{"compound": "TiNbVIr(110)", "space_group": "F4̄3m, No. 216", "system": "t_film = 10.9 Å", "method": "r2SCAN+SOC", "electron work function [eV]": 4.45}
{"compound": "HfAu₄Ga", "system": "(100) thin film, ~7 Å slab cut parallel to {110} of the tetragonal parent structure, with Ni occupying the outermost Au sites", "method": "DFT (r2SCAN)", "electron work function [eV]": 4.22}
{"compound": "Cr2CoC", "space_group": "Pnma", "system": "(100) surface, 7.7 Å film", "method": "DFT (LDA)", "remark": "doubtful", "electron work function [eV]": 5.10}
{"compound": "FeCo4Ni2", "space_group": "R3m", "system": "(11-20) surface, 3.7 Å film", "method": "DFT-PBEsol", "electron work function [eV]": 4.50}
{"compound": "WGe₂", "system": "(101) thin film, thickness t ≈ 12 Å", "method": "MVS", "electron work function [eV]": 5.08}
{"compound": "TaTi₄C₅(001)", "space_group": "I4/m, No. 87", "system": "t_film = 6.5 Å", "method": "hybrid DFT (HSE06)", "electron work function [eV]": 3.97}
{"compound": "Y₅PtAu₄(101)", "space_group": "P4/mmm, No. 123", "system": "t_film = 3.5 Å", "method": "HSE12s", "electron work function [eV]": 3.57}
{"compound": "VMo₂(001)", "space_group": "P2₁/m, No. 11", "system": "t_film = 14.9 Å", "method": "rMS-RPBEl", "electron work function [eV]": 3.91}
{"compound": "Y₃Pt₂Ni(001)", "space_group": "P2₁/m, No. 11", "system": "t_film = 10.5 Å", "method": "hybrid DFT (HSE06)", "electron work function [eV]": 2.49}
{"compound": "MnCo₅(110)", "space_group": "P4/mmm, No. 123", "system": "t_film = 3.4 Å", "method": "DFT (r2SCAN)", "electron work function [eV]": 4.41}
{"compound": "Ag7Cu3", "space_group": "Amm2", "system": "(010) surface, 6.0 Å film", "method": "hybrid DFT (HSE06)", "electron work function [eV]": 4.16}
{"compound": "Ti₂Ni₃Cu₃(101̄0)", "space_group": "R32, No. 155", "system": "t_film = 9.8 Å", "method": "DFT (r2SCAN)", "electron work function [eV]": 4.28}
{"compound": "Au6Cu7", "space_group": "R-3m", "system": "(10-11) surface, 8.4 Å film", "method": "DFT (LDA)", "electron work function [eV]": 5.04}
{"compound": "Ca₂PdCuAl₄(010)", "space_group": "Amm2, No. 38", "system": "t_film = 10.4 Å", "method": "r2SCAN+SOC", "electron work function [eV]": 3.78}
{"compound": "VGe(001)", "space_group": "P2₁3, No. 198", "system": "t_film = 4.8 Å", "method": "rMS-RPBEl", "electron work function [eV]": 3.95}
{"compound": "WSe₂", "system": "scandium dopant on a tungsten site in a sheet, 14.3% Sc doping", "method": "HSEsol", "electron work function [eV]": 5.53}
{"compound": "BaLa5Sb6", "space_group": "C2/m", "system": "(010) surface, 6.9 Å film", "method": "BLYP", "electron work function [eV]": 3.13}
{"compound": "Nb₂ZnAl₃(101̄0)", "space_group": "P6₃/mmc, No. 194", "system": "t_film = 13.3 Å", "method": "MS1", "electron work function [eV]": 4.14}
{"compound": "Ta2NbRu", "space_group": "Fm-3m", "system": "(110) surface, 9.0 Å film", "method": "DFT-PBEsol", "electron work function [eV]": 4.59}
{"compound": "SrMgHfPt2", "space_group": "I-4m2", "system": "(100) surface, 6.5 Å film", "method": "DFT-PBEsol", "electron work function [eV]": 3.53}
{"compound": "Sc₃As₂(010)", "space_group": "Pnma, No. 62", "system": "t_film = 5.8 Å", "method": "hybrid DFT (HSE06)", "electron work function [eV]": 3.60}
{"compound": "Ru₅Ni₃(112̄0)", "space_group": "P3m1, No. 156", "system": "t_film = 4.0 Å", "method": "DFT (r2SCAN)", "remark": "doubtful", "electron work function [eV]": 4.25}
{"compound": "LaNiCu2", "space_group": "R3m", "system": "(11-20) surface, 6.2 Å film", "method": "vdW-DF3-opt1", "electron work function [eV]": 3.63}
{"compound": "La2RhPdGe4", "space_group": "Amm2", "system": "(110) surface, 6.2 Å film", "method": "DFT (r2SCAN)", "electron work function [eV]": 3.87}